Simulation summary

With DFT-PBE, we obtain for tantalum trialuminide (space group #139) (on the lattice of HfAl3) a mean distance to the nearest neighbour of 2.791 Å and a mean distance from the Ta site to its 12 nearest neighbours of 2.914 Å.

With DFT-PBEsol, we obtain for MnSnS2 (space group #12) (remark: doubtful: the gap is so narrow that the bands may be crossed or inverted) a computed band gap of 0.09 eV.